DFT results

[r²SCAN+rVV10] a-Y₂Si₂O₇, one Ar atom, at one cell's bottleneck, in a ring of 2 Y, 3 Si and 5 O atoms, centred 1.6 Å from the nearest atom of the undisturbed glass, closest contact Ar to O 2.55 Å (remark: not checked against measurements; a learned potential made the glass; bonds of the glass change; a lower path may be missing): permeation barrier (highest point on the lowest-barrier path through the glass, relative to the free gas) = 3.06 eV, diffusion barrier (highest point on the lowest-barrier path through the glass, relative to the lowest-energy site) = 2.61 eV, ΔZPE (permeation barrier) = 0.03 eV
[rev-vdW-DF2 on r²SCAN+rVV10 geometries] a-TiSi₂O₆, one He atom, at one cell's bottleneck, in a ring of 3 Ti, 4 Si and 7 O atoms, centred 2.07 Å from the nearest atom of the undisturbed glass, closest contact He to O 2.25 Å (remark: not checked against measurements; a learned potential made the glass): permeation barrier (highest point on the lowest-barrier path through the glass, relative to the free gas) = 0.28 eV, diffusion barrier (highest point on the lowest-barrier path through the glass, relative to the lowest-energy site) = 0.33 eV